1. CaMnAgP (P4/nmm): r2SCAN magnitude of CQ(Mn) 11.1 MHz, highest-frequency Mn NQR line 3.34 MHz, electric field gradient Vzz at Ag 14.0 ×10²¹ V/m², Ag quadrupolar asymmetry parameter ηQ 0.00, electric field gradient Vzz at P -0.35 ×10²¹ V/m², P quadrupolar asymmetry parameter ηQ 0.00
2. BaLaCu2Ge2 (P-3m1, No. 164): r2SCAN magnitude of CQ(La) 10.4 MHz, highest-frequency La NQR line 2.23 MHz, electric field gradient Vzz at Cu 6.17 ×10²¹ V/m², Cu quadrupolar asymmetry parameter ηQ 0.00, magnitude of CQ(Cu) 32.8 MHz, highest-frequency Cu NQR line 16.4 MHz